With r²SCAN+D4, we obtain for Al2ZrTe4Cl2 (#164) a volume of 32.2 Å³ per atom.
With DFT-r2SCAN, we obtain for KAu4 intermetallic (#139) a formation energy of -0.06 eV per atom.